Computed values

Compound, Space group, Theory, Result
HfNb3Mo2, P4/mmm, DFT-r2SCAN, resistivity–mean free path product along the worst axis 14.7 ×10⁻¹⁶ Ω m²
intermetallic Pd₃Cd, "I4/mmm, #139", DFT-r2SCAN, resistivity–mean free path product along the worst axis 16.5 ×10⁻¹⁶ Ω m²
intermetallic YNiZn₁₁, "C2/m, #12", DFT-r2SCAN, resistivity–mean free path product along the worst axis 14.1 ×10⁻¹⁶ Ω m²
magnesium indium germanide (Mg₂InGe), "P2₁/m, #11", DFT-r2SCAN, resistivity–mean free path product along the worst axis 21.7 ×10⁻¹⁶ Ω m²
intermetallic CoNi₃Pd, "P2₁/m, #11", DFT-r2SCAN, resistivity–mean free path product along the worst axis 12.0 ×10⁻¹⁶ Ω m²; spin polarisation of the current 66 %
intermetallic Y₄Ni₃Rh, "Pmm2, #25", DFT-r2SCAN, resistivity–mean free path product along the worst axis 33.6 ×10⁻¹⁶ Ω m²
calcium nickel carbide (Ca₂NiC₂), "C2/c, #15", DFT-r2SCAN, resistivity–mean free path product along the worst axis 63.5 ×10⁻¹⁶ Ω m²
niobium palladium antimonide (Nb₂Pd₉Sb), "P4/mmm, #123", DFT-r2SCAN, resistivity–mean free path product along the worst axis 46.4 ×10⁻¹⁶ Ω m²
intermetallic Ba₄In₃, "R3̄m, #166", DFT-r2SCAN, resistivity–mean free path product along the worst axis 86.0 ×10⁻¹⁶ Ω m²; spin polarisation of the current -99 %
CuMnSbS4, Imma, DFT-r2SCAN, resistivity–mean free path product along the worst axis 40.0 ×10⁻¹⁶ Ω m²; spin polarisation of the current -15 %
intermetallic La₃Zn₄In₇, "C2/m, #12", DFT-r2SCAN, resistivity–mean free path product along the worst axis 26.6 ×10⁻¹⁶ Ω m²
europium neptunium nitride (EuNpN₃), "Imma, #74", DFT-r2SCAN, resistivity–mean free path product along the worst axis 37.7 ×10⁻¹⁶ Ω m²; spin polarisation of the current 46 %